Calculated properties

When CH₃CH₂OH on the methylcyclopentadienyl-modified Ir(111) slab (initial MeCp surface density 1.9 per nm²) (lateral cell area: 1.61 nm²) is calculated with optB88-vdW//rev-vdW-DF2 (remark: the same calculation in rev-vdW-DF2 missed its lab check on clean surfaces), the adsorption energy (negative if bound) is -0.73 eV.
When an As vacancy near the interface of pseudomorphic In0.5Al0.5As on In0.5Ga0.5As(001) (5.1 Å into the In0.5Al0.5As from interface 1, at a site bonded to 2 Al + 2 In) is calculated with HSE06 (remark: one site in one model; this method missed its lab check), the effective correlation energy U (charge 0) is -0.18 eV.
When gaseous Ir(CH3NC(CH2)NCH3)(CO)2 is calculated with ωB97M-V//ωB97X-D3(BJ), the ground-state spin multiplicity is 2.
We ran HSE06 on r2SCAN geometries on an O atom (of a hydroxyl; neighbours Ga at 1.91 Å (which has 5 O), Zn at 2.00 Å (4 O), Zn at 2.10 Å (5 O); H at 1.102 Å; 1.1 Å from the defect) at interstitial H (charge -1; as a hydroxyl; nearest metals Ga at 2.3 Å, Zn at 2.4 Å, In at 2.7 Å, Zn at 2.8 Å and In at 2.9 Å) in a-InGaZnO (In:Ga:Zn = 5:1:3) (remark: such values missed their lab check; a learned potential made the glass; it may ionize in a larger cell; metals trap two of the electrons, and in HSE06 such forms are almost never as stable as charge +1; includes a lasting rearrangement of the glass) and found that its quadrupole coupling C_Q of ¹⁷O is 3.01 MHz and its field-gradient asymmetry η is 0.18.